formula & case & method & remark & zero-point energy correction to the forward activation energy, with hydrogen [eV] & zero-point correction to the forward migration or reaction barrier for ²H [eV] & zero-point vibrational energy correction to the reverse activation barrier, ordinary hydrogen (¹H) [eV] & ΔZPE of the reverse barrier with deuterium [eV] & change in reaction energy due to zero-point energy, for hydrogen [eV] & difference in zero-point energy between products and reactants, with deuterium [eV] \\
\hline
a regular O atom near the interface of amorphous Al2O3 on SnO(001) & 1.5 Å into the amorphous Al2O3 from interface 2, total charge +1, reaction: O-H → H on another O, sought towards the channel's middle & r2SCAN+rVV10 & one path at one site in one model; only H's modes are counted; not checked against measurements & -0.123 & -0.087 & -0.112 & -0.079 & -0.011 & -0.008 \\
an O dangling bond (backed by two Hf) near the interface of amorphous HfO2 on monolayer MoS2 & 1.5 Å into the amorphous HfO2 from interface 2, total charge 0, reaction: O-H + H′2 → O-H′ + HH′ & r2SCAN+rVV10 & one path at one site in one model; may include a change elsewhere in the stack; only H's modes are counted; not checked against measurements & -0.083 & -0.058 & -0.089 & -0.063 & 0.006 & 0.005 \\